- ZrPd4Zn5 (space group P4/mmm), V_Pd⁰ (next to 5 Pd, 8 Zn and 1 Zr), 40-atom supercell, elemental reference states: PET-MAD-S 1.6 (machine-learned potential) ΔE_f 1.39 eV
- RbKNa2Se2 (space group P4mm): PBEsol electron band mass 0.24 m₀
- RuIn3 (space group P42/mnm), (100) surface, 10.5 Å film: HSE06 work function 3.99 eV
- InTeI (space group C2/m), S_I, sublattice concentration 1/12: r2SCAN+D3(BJ) net spin magnetisation per cell 1 μ_B, largest atomic spin magnetic moment 0.479 μ_B
- Pd6Sn2Te (space group P-62m), Pd_Sn⁰, cell size N_atoms = 27: PBEsol density of states within about 0.4 eV of the Fermi energy 0.386 states/eV per atom
- LaTi2Rh2(100) surface (space group I4/mmm), thickness t = 8.5 Å: PBEsol density of states within about 0.2 eV of the Fermi energy 1.330 states/eV per atom
- Cs2MgBr4 (space group I4/mmm): r²SCAN V/N 37.1 A^3/atom
- K2NaSbO4 (space group I-4): HSE06 (remark: doubtful: it includes the strain energy of another functional's geometry) formation energy from the elements -1.60 eV atom⁻¹
- SrAu2Ag2 (space group I4/mmm), (100) surface, 4.1 Å film: SevenNet-l3i5 (machine-learned potential) surface energy γ 0.67 J m⁻²
- Mg2Pd3AuZn10 (space group Cm): HSE06 V/N 15.7 A^3/atom
- half-Heusler TiPtGe (space group F-43m), V substituting for Ti, 1 in 8: LAK net spin magnetisation per cell 1 μ_B, largest atomic spin magnetic moment 1.517 μ_B
- Ba2Au5As3 (space group P-4m2): MS0 (remark: doubtful: it includes the strain energy of another functional's geometry) formation energy from the elements -0.55 eV atom⁻¹
- NbPtB (space group Cmcm), C_B, sublattice concentration 1/10: PET-OMat-S (machine-learned potential) energy of substitution 1.72 eV
- Zr3B4(100) surface (space group Immm), thickness t = 8.0 Å: r²SCAN density of states within about 0.2 eV of the Fermi energy 0.444 states/eV per atom
- SrCaNCl (space group R3m), (11-20) surface, 11.2 Å film: HISS (remark: doubtful: it includes the strain energy of another functional's geometry) surface energy γ 0.90 J m⁻²
- Mg2Zn6S7Se (space group Cm), neutral S vacancy (site 4 of 7), 32-atom cell, from the pure elements: MACE-MPA-0+D3(BJ) (machine-learned potential) ΔE_f 4.20 eV
- SrPt2CuGa (space group I-4m2): SevenNet-0 (machine-learned potential) (remark: without LO-TO splitting) highest-frequency Γ mode without LO–TO splitting 169 1/cm
- Al3BN2P2 (space group P3m1), neutral H interstitial, 32-atom cell, from the pure elements: r2SCAN+rVV10 ΔE_f 0.59 eV
- Sr3Cu2AgZn3 (space group P-62c): HSE06 (remark: doubtful: it includes the strain energy of another functional's geometry) enthalpy of mixing ΔH_mix from the P-62m end members SrAgZn and SrCuZn 0.761 meV/atom
- CuAsO4 (space group I41md): r²SCAN V/N 9.5 A^3/atom
- La2RuCo3(10-10) surface (space group P63/mmc), thickness t = 13.3 Å: r²SCAN net spin moment 0.78 μB/atom
- W2Cr (space group I4/mmm), (110) surface, 10.8 Å film: r²SCAN mean nearest-neighbor separation 2.559 Å, film thickness (nucleus to nucleus) 8.599 Å, shortest interatomic distance d_min 2.488 Å
- YInI6, V_I⁰ in a sheet, cell size N_atoms = 32: PBEsol net spin magnetisation per cell 1 μ_B, largest atomic spin magnetic moment 0.289 μ_B
- WMoGe2Si2 (space group Amm2), (010) surface, 4.6 Å film: r²SCAN surface energy γ 1.96 J m⁻²